DFT results

Task: estimate the DFT-PBEsol result for LiAgNi₂F₆ (lithium silver nickel fluoride) (Immm).
Answer: formation energy per atom -1.72 eV/atom